{"formula": "AgSbH2F8", "sg": "P-1", "xc": "r2SCAN+rVV10", "n(H 1s) per atom summed over filled states": 0.2, "normalized first moment of the occupied H 1s projected density of states about the VBM [eV]": -7.45, "n(F 2p) per atom summed over filled states": 5.6, "normalized first moment of the occupied F 2p projected density of states about the VBM [eV]": -4.12}
{"formula": "weberite-type Na2NiInF7", "sg": "Pnma, No. 62", "xc": "r2SCAN+U", "n(Ni 3d) per atom summed over filled states": 8.1, "normalized first moment of the occupied Ni 3d projected density of states about the VBM [eV]": -1.43, "n(In 5s) per atom summed over filled states": 0.4, "normalized first moment of the occupied In 5s projected density of states about the VBM [eV]": -5.31, "n(In 5p) per atom summed over filled states": 0.5, "normalized first moment of the occupied In 5p projected density of states about the VBM [eV]": -3.71}
{"formula": "Ba2PdSn3", "sg": "Fmmm", "xc": "r²SCAN", "n(Ba 5p) per atom summed over filled states": 6.0, "occupied Ba 5p band center relative to the Fermi level [eV]": -13.73, "n(Pd 4d) per atom summed over filled states": 9.5, "occupied Pd 4d band center relative to the Fermi level [eV]": -2.57, "n(Sn 5s) per atom summed over filled states": 1.5, "occupied Sn 5s band center relative to the Fermi level [eV]": -7.18}
{"formula": "Co3Ni2Ir6", "sg": "P-1, No. 2", "xc": "r²SCAN", "n(Co 3d) per atom summed over filled states": 7.6, "occupied Co 3d band center relative to the Fermi level [eV]": -2.85, "n(Ni 3d) per atom summed over filled states": 8.8, "occupied Ni 3d band center relative to the Fermi level [eV]": -2.14, "n(Ir 5d) per atom summed over filled states": 7.9, "occupied Ir 5d band center relative to the Fermi level [eV]": -3.81}
{"formula": "NiIrB", "sg": "Fdd2, No. 43", "xc": "r²SCAN", "n(Ni 3d) per atom summed over filled states": 8.8, "occupied Ni 3d band center relative to the Fermi level [eV]": -1.69, "n(Ir 5d) per atom summed over filled states": 7.8, "occupied Ir 5d band center relative to the Fermi level [eV]": -4.01, "n(B 2p) per atom summed over filled states": 2.6, "occupied B 2p band center relative to the Fermi level [eV]": -5.10}
{"formula": "MgV4S8", "sg": "P-1, No. 2", "xc": "r²SCAN", "n(V 3d) per atom summed over filled states": 3.7, "normalized first moment of the occupied V 3d projected density of states about the VBM [eV]": -2.52, "n(S 3p) per atom summed over filled states": 4.7, "normalized first moment of the occupied S 3p projected density of states about the VBM [eV]": -3.35}
{"formula": "Sr2AuSn3", "sg": "Fmmm, No. 69", "xc": "r²SCAN", "n(Au 5d) per atom summed over filled states": 9.7, "occupied Au 5d band center relative to the Fermi level [eV]": -4.97, "n(Sn 5s) per atom summed over filled states": 1.5, "occupied Sn 5s band center relative to the Fermi level [eV]": -7.82, "n(Sn 5p) per atom summed over filled states": 3.4, "occupied Sn 5p band center relative to the Fermi level [eV]": -2.62}
{"formula": "Rh5GeB2", "sg": "Immm, No. 71", "xc": "r²SCAN", "n(Rh 4d) per atom summed over filled states": 8.2, "occupied Rh 4d band center relative to the Fermi level [eV]": -2.97, "n(Ge 4s) per atom summed over filled states": 1.5, "occupied Ge 4s band center relative to the Fermi level [eV]": -9.14, "n(Ge 4p) per atom summed over filled states": 2.6, "occupied Ge 4p band center relative to the Fermi level [eV]": -4.07}
{"formula": "Mg5Ag6", "sg": "Immm, No. 71", "xc": "r²SCAN", "n(Ag 4d) per atom summed over filled states": 9.9, "occupied Ag 4d band center relative to the Fermi level [eV]": -5.19}
{"formula": "C17H10F4N2", "sg": "P-1, No. 2", "xc": "r2SCAN+rVV10", "n(C 2p) per atom summed over filled states": 2.6, "normalized first moment of the occupied C 2p projected density of states about the VBM [eV]": -5.60, "n(H 1s) per atom summed over filled states": 0.7, "normalized first moment of the occupied H 1s projected density of states about the VBM [eV]": -6.16, "n(N 2p) per atom summed over filled states": 3.2, "normalized first moment of the occupied N 2p projected density of states about the VBM [eV]": -5.54}
{"formula": "Sc12Cu6Sn", "sg": "Im-3, No. 204", "xc": "r²SCAN", "n(Sc 3d) per atom summed over filled states": 1.9, "occupied Sc 3d band center relative to the Fermi level [eV]": -1.54, "n(Cu 3d) per atom summed over filled states": 9.6, "occupied Cu 3d band center relative to the Fermi level [eV]": -3.82, "n(Sn 5s) per atom summed over filled states": 1.4, "occupied Sn 5s band center relative to the Fermi level [eV]": -8.19}
{"formula": "LiGaI3", "sg": "P2_1/m, No. 11", "xc": "r2SCAN+rVV10", "n(Ga 4s) per atom summed over filled states": 1.1, "normalized first moment of the occupied Ga 4s projected density of states about the VBM [eV]": -6.06, "n(Ga 4p) per atom summed over filled states": 1.8, "n(I 5p) per atom summed over filled states": 5.3, "normalized first moment of the occupied I 5p projected density of states about the VBM [eV]": -1.60}
{"formula": "Sr3In4Pb", "sg": "Cmcm, No. 63", "xc": "r²SCAN", "n(In 5s) per atom summed over filled states": 1.2, "occupied In 5s band center relative to the Fermi level [eV]": -5.95, "n(In 5p) per atom summed over filled states": 2.5, "occupied In 5p band center relative to the Fermi level [eV]": -2.63, "n(Pb 6s) per atom summed over filled states": 1.7, "occupied Pb 6s band center relative to the Fermi level [eV]": -8.90}
{"formula": "La6O5N", "sg": "C2/m", "xc": "r²SCAN", "n(N 2p) per atom summed over filled states": 3.9, "occupied N 2p band center relative to the Fermi level [eV]": -3.18}
{"formula": "LaNiPoO6", "sg": "C2, No. 5", "xc": "r2SCAN+U", "n(Po 6p) per atom summed over filled states": 1.3, "normalized first moment of the occupied Po 6p projected density of states about the VBM [eV]": -5.00, "n(O 2p) per atom summed over filled states": 4.9, "normalized first moment of the occupied O 2p projected density of states about the VBM [eV]": -2.52}
{"formula": "C7H7NO2S", "sg": "P21/c", "xc": "r2SCAN+rVV10", "n(N 2p) per atom summed over filled states": 1.9, "normalized first moment of the occupied N 2p projected density of states about the VBM [eV]": -7.77, "n(S 3p) per atom summed over filled states": 3.7, "normalized first moment of the occupied S 3p projected density of states about the VBM [eV]": -3.32}